{"formula": "ordered Mg0.5Zn0.5O", "sg": "Cm", "case": "ordering with Cm symmetry, 50% of pairs unlike", "xc": "SevenNet-0 (machine-learned potential)", "energy relative to the Cm ordering with 56% unlike pairs [meV per atom]": 0.033}
{"formula": "GaAlN2", "sg": "P3m1", "xc": "PBE+D3", "remark": "doubtful: it includes the strain energy of another functional's geometry", "energy relative to the Cm ordering with 56% unlike pairs [meV per atom]": 5.495}